First-principles data

r2SCAN on HSE06 geometries predicts that the complex formed by Mn substituting for Ga and Sc substituting for Ga in gallium mononitride (charge +1, spin 3/2, about Cs symmetry, nucleus: Ga with 4 N at 1.93 to 1.98 Å, 3.25 Å from the atom with the most spin, mean of 2 alike) has a net spin within the atom's Voronoi cell of 0.006 electrons.

RPBE on r2SCAN geometries predicts that K at an Ru site in a-Ru70Ta30 (averaged over the different sites) (remark: not checked against measurements; a learned potential made the glass; some hops differ from the host atom's; only 1 site gave a value; sites were chosen for an easy hop of the host's atom) has a dopant–vacancy pair binding energy, adjacent Ru vacancy, positive if attractive of 2.78 eV.

r2SCAN+rVV10 predicts that Mg,Mo-codoped polar orthorhombic HfO2 (Pca2₁) with 3.12% Mg and 3.12% Mo on the cation sites (fully relaxed Hf30MgMoO64 supercell, one special quasi-random structure) has a crystal density of 10.224 g/cm^3 and an effective polar phonon frequency ω_eff of 304 cm-1.

PBEsol on rescaled r2SCAN geometries gives (111) cleavage of gallium sesquioxide (#12) (beta gallium oxide type, a longest, b shortest, beta = 104 deg, two oxygen-terminated faces formed by separating atomic layers originally 1.16 Å apart) (remark: not checked against measurements) a rigid W_sep (both faces together, unrelaxed) of 3.78 J m⁻² and a maximum traction under rigid separation (estimated at the r2SCAN peak-traction opening) of 31.8 GPa.

r2SCAN on HSE06 geometries gives In on Hf's site next to N on O's site in monoclinic HfO2 (P21/c) (charge +3, spin 1/2, on the O site with 3 Hf at a mean 2.08 Å, about C1 symmetry, nucleus: N with 2 O at 1.34 to 1.37 Å and 2 Hf at 2.43 to 2.58 Å, part of the defect and with the most spin) a ¹⁴N nuclear quadrupole coupling constant of 4.98 MHz and a net spin within the atom's Voronoi cell of 0.641 electrons.

G0W0@ωB97X-D3(BJ)//ωB97X-D3(BJ) gives gaseous Ir(thd)(CO) (name: carbonyl(2,2,6,6-tetramethyl-3,5-heptanedionato)iridium) (remark: not checked against measurements) a vertical ionization energy from occupied level 7 (counted from the HOMO, degenerate levels as one) of 11.5 eV, a vertical ionization energy from occupied level 8 (counted from the HOMO, degenerate levels as one) of 12.0 eV, a vertical ionization energy from occupied level 9 (counted from the HOMO, degenerate levels as one) of 13.0 eV, a vertical ionization energy from occupied level 10 (counted from the HOMO, degenerate levels as one) of 13.2 eV, a vertical ionization energy from occupied level 11 (counted from the HOMO, degenerate levels as one) of 13.3 eV and a vertical ionization energy from occupied level 12 (counted from the HOMO, degenerate levels as one) of 13.5 eV.

rev-vdW-DF2 gives an ordered monolayer of the thiol C4H10S (R-SH → RS* + H*, R = butyl, H* on a surface anion) on unfunctionalized RuO2(110) (remark: this kind of calculation missed its lab check; r2SCAN+rVV10's magnetism here may be an artefact; at one density or more, without spin, though the layer may be magnetic) a most stable coverage by energy per molecule (among 2.55, 3.4 and 5.1) of 2.55 molecules/nm².

r2SCAN ΔSCF on HSE06 geometries gives an added Cl atom (bonded to 1 Zn at 2.38 Å, 1 Ga at 2.39 Å and 1 In at 2.49 Å; 3.3 Å into the amorphous InGaZnO4 from the interface) at an O vacancy with added Cl (charge +1; 3.3 Å into the amorphous InGaZnO4 from the interface) in a stack of SiO2 on InGaZnO4 (both amorphous) (remark: atoms' shifts narrowly missed their lab check; one small model of the interface; includes a wider rearrangement of the stack) a Cl 2p3/2 core-level binding energy referenced to the a-InGaZnO4 VBM (calibrated against one experimental line) of 197.84 eV.

PBEsol on HSE06 geometries gives Au substituting for Ti in tetragonal strontium titanium trioxide (charge -2, spin 1/2, about C1 symmetry, nucleus: Ti with 6 O at 1.82 to 2.07 Å, 3.9 Å from the atom with the most spin) (remark: this charge is never the stable one; some of the distortion may be the host's own) a net spin within the atom's Voronoi cell of 0.036 electrons.

HISS predicts that the N_2O≡Si• dangling bond with added Br, near the Si4O5N2/Si(001) interface (4.1 Å from interface 1 on the amorphous Si4O5N2 side) (remark: one site in one model; shallow levels aren't counted; a lower structure may be missing) has a thermodynamically stable charge state across the entire band gap of Si of 0.00 e.

r2SCAN+rVV10 on r2SCAN geometries gives one impact of a neutral 25 eV Ar atom on bare (100) face of Al (normal impact on a slab at 0 K, aimed 0.1 Å away from the topmost Al, with a top Al atom 0.10 Å off the incident axis and another Al, 2.1 Å deep, 1.90 Å off it) (remark: not checked against measurements; one trajectory, not a mean) a ΔE from the pre-impact slab and free projectile to the relaxed slab and everything that left it, at rest of 1.06 eV.

HSE06 on r2SCAN geometries gives an O atom (bonded to 2 In and 1 Zn at 1.91 to 2.08 Å) in In-Ga-Zn oxide (amorphous, 1:3:6 metal atomic ratio) (defect-free quenched configuration #8) (remark: such values missed their lab check; a learned potential made the glass) an oxygen-17 quadrupolar coupling C_Q of 4.88 MHz.

rev-vdW-DF2//r2SCAN+rVV10 gives the etch step (*Ge)GeF3 → *GeF + GeF2(g) (GeF2 leaving; once the site has reacted with 2 HF) on slab of Ge(110) whose top-layer atoms are each capped with one H (1.36 nm² surface cell) (remark: r2SCAN+rVV10 missed its lab check on barriers) an energy barrier of 0.45 eV.

ωB97M-V/SMD//B3LYP-D4 gives the first transition state in the aqueous oxidation of the Si-Si bond of SiH-Si at a corner of a ten-atom cage cut from silicon and capped with H, as on a (111) face (a cluster model of silicon) by H2O2 with NH3 (3 further explicit waters, etchant at 1 mol/L, its parts already together, multistep oxidation; at this point: Si-O forms) a WBI of the Si–Si bond to the leaving group of 0.97, a q_IAO(central Si) of 0.02 e and an IAO atomic charge on the departing Si atom of 0.35 e.

harmonic transition-state theory on rev-vdW-DF2 gives the reaction Ir(EtCp)(chd)* + O* → Ir(cyclo[CH2CHCHCHCHCH])(EtCp)* + OH* on Ir(211) precovered with 7.7 O per nm² (1.82 nm² cell, chd: 1,3-cyclohexadiene) (remark: this method missed its lab check on clean surfaces' barriers; an adsorbate's ring lies on the surface, and has nearly left its metal; may be too fast, as any rise to the separated fragments isn't counted) a log10 of the forward reaction rate per site in s⁻¹ at unit coverages and 200 °C of 0.3, a log10 of the forward reaction rate per site in s⁻¹ at unit coverages and 300 °C of 2.5 and a log10 of the forward reaction rate per site in s⁻¹ at unit coverages and 400 °C of 4.1.

rev-vdW-DF2 gives cyclo[CH(CH3)CH2CH2CH2CH2]* + * → cyclo[C(CH3)CH2CH2CH2CH2]* + H* on Al-terminated ZrAl3(110) in the D0_23 structure (remark: not checked against measurements) a ΔE_r (each adsorbed species calculated separately) of 0.23 eV.